{"compound": "orthorhombic CrSeCl", "space_group": "No. 51", "method": "r²SCAN+rVV10", "calculated smallest direct bandgap minus fundamental bandgap of an isolated layer [eV]": 0.00, "depth of the highest occupied state below the vacuum level in an isolated layer [eV]": 6.03, "vacuum level difference across the freestanding monolayer [eV]": 0.00, "calculated bandgap difference ΔE_g (isolated layer minus bulk crystal) [eV]": 0.02, "isolated-layer net areal moment density m/A [μB per nm²]": 0}
{"compound": "tetragonal thorium nitride iodide", "space_group": "No. 129", "method": "r²SCAN+rVV10", "calculated smallest direct bandgap minus fundamental bandgap of an isolated layer [eV]": 0.09, "depth of the highest occupied state below the vacuum level in an isolated layer [eV]": 6.18, "vacuum level difference across the freestanding monolayer [eV]": 0.00, "calculated bandgap difference ΔE_g (isolated layer minus bulk crystal) [eV]": 0.07, "isolated-layer net areal moment density m/A [μB per nm²]": 0}